Computed values

Formula, Symmetry, Functional, Remark, Energy relative to the composition-weighted average of CuBSSe and AgBSSe in their I212121 forms [meV/atom]
CuAgB2S2Se2, C2, DFT-LDA, doubtful: it includes the strain energy of another functional's geometry, 25.79